Computed values

Within MACE-MPA-0+D3(BJ) (machine-learned potential), GaAl₂As₃ [Imm2] is found to have a formation energy from the elements of -0.39 eV atom⁻¹.
Zr₂O₂STe [P2₁] was studied in DFT (PBEsol) (remark: doubtful: it includes the strain energy of another functional's geometry), where its formation energy from the elements equals -2.29 eV atom⁻¹.
A sheet of FeNi2Br6 [C2/m] (1 layer) was studied in rev-vdW-DF2, where its formation energy from the elements equals -0.55 eV atom⁻¹.
Within DFT (PBE), ordered Sn₀.₅Si₀.₂₅Ge₀.₂₅O₂ [P1] is found to have a formation energy from the elements of -1.72 eV atom⁻¹.
Experimentally, GeO2 (P3121) has a formation enthalpy of -132.58 kcal/mol (hexagonal, 298 K, fluorine bomb calorimetry). Within PW91, α-quartz GeO₂ (remark: doubtful: it includes the strain energy of another functional's geometry) is found to have a formation energy from the elements of -1.58 eV atom⁻¹.
Rb₂K₂OBr₂ [Imm2] was studied in DFT (PBEsol) (remark: doubtful: it includes the strain energy of another functional's geometry), where its formation energy from the elements equals -1.51 eV atom⁻¹.
Heusler Ni₂MgSn was studied in PBE+rVV10L (remark: doubtful: it includes the strain energy of another functional's geometry), where its formation energy from the elements equals -0.29 eV atom⁻¹.
Within DFT (PBE), Sr4TeSe3 [Pm-3m] is found to have a formation energy from the elements of -1.98 eV atom⁻¹.
Experiment gives Sc2O3 (Ia-3) a formation enthalpy of -455.4 kcal/mol (298 K). Within optB88-vdW, Sc₂O₃ [R3̄] (remark: doubtful: it includes the strain energy of another functional's geometry) is found to have a formation energy from the elements of -3.80 eV atom⁻¹.
Within r2SCAN meta-GGA, ordered TiGa₀.₂₅Al₀.₇₅ [Pmmm] is found to have a formation energy from the elements of -0.47 eV atom⁻¹.
An ultrathin sheet of Ge₅SiAsP₅ [Cm] (1 ML) was studied in r2SCAN+D3(BJ), where its formation energy from the elements equals 0.02 eV atom⁻¹.
Within DFT (PBEsol), K₂RhF₆ [P3̄m1] is found to have a formation energy from the elements of -2.22 eV atom⁻¹.
ordered Co₂Hf₀.₅Zr₀.₅Si₂ [P4/mmm] was studied in AM05, where its formation energy from the elements equals -0.87 eV atom⁻¹.
In2GaAl3P5N [P31m] was studied in DFT (PBEsol) (remark: doubtful: it includes the strain energy of another functional's geometry), where its formation energy from the elements equals -0.41 eV atom⁻¹.
An ultrathin sheet of Sc₂Se₂Te [R3̄m] (1 ML) was studied in rev-vdW-DF2 (remark: doubtful: it includes the strain energy of another functional's geometry), where its formation energy from the elements equals -1.45 eV atom⁻¹.
AuCu2AsS4 [P-42m] was studied in PBE+D4, where its formation energy from the elements equals -0.15 eV atom⁻¹.
Li₂Mg [I4/mmm] was studied in DFT (PBE), where its formation energy from the elements equals -0.05 eV atom⁻¹.
L11 CuNi was studied in DFT (PBE) (remark: doubtful: it includes the strain energy of another functional's geometry), where its formation energy from the elements equals 0.03 eV atom⁻¹.
Ba2ZrPbO6 [I4/m] was studied in SevenNet-l3i5+D3(BJ) (machine-learned potential), where its formation energy from the elements equals -2.57 eV atom⁻¹.
Within rev-vdW-DF2, an ultrathin sheet of MnP₂GeSe₆ [C2] (1 ML) is found to have a formation energy from the elements of -0.11 eV atom⁻¹.
Within SevenNet-l3i5+D3(BJ) (machine-learned potential), ScTaO4 [I-4m2] is found to have a formation energy from the elements of -3.20 eV atom⁻¹.
Within PET-OMat-S (machine-learned potential), BaFe₂P₂ [I4/mmm] is found to have a formation energy from the elements of -0.83 eV atom⁻¹.
K₂SbNbO₆ [Fm3̄m] was studied in DFT-LDA, where its formation energy from the elements equals -2.41 eV atom⁻¹.
Within SevenNet-l3i5 (machine-learned potential), TiCoCuAl [Pmm2] is found to have a formation energy from the elements of -0.23 eV atom⁻¹.